Computed values

- antiperovskite Mn₄N (Pm3̄m), In_Mn (12-fold site), 1 out of 32: AM05 N(E) within ~0.4 eV of E_F 1.136 states/eV per atom, spin polarisation near the Fermi level 7.03 %, total magnetic moment per cell 90.6 μ_B, largest single-site spin moment (m_max) 3.676 μ_B